Computed values

Tl2ReCl2Br4 (1 1 0) [C2/m] (17.2 Å thin film) was studied in DFT-HSE06 (remark: not the ground state), where its ionisation energy equals 6.68 eV.

A (0 0 1)-oriented surface of lanthanum vanadate (LaVO4) [I41/a] (5.9 Å thin film) was studied in r2SCAN+D3(BJ)-ATM, where its ionisation energy equals 7.08 eV.

Within DFT (LDA), RbBr2Cl (0 1 0) [Cm] (5.1 Å thin film) is found to have an ionisation energy of 6.75 eV.

A (001) film of GeO2 (about 10 Å thick, with S for the outermost O) was studied in DFT-r2SCAN, where its ionisation energy equals 5.42 eV.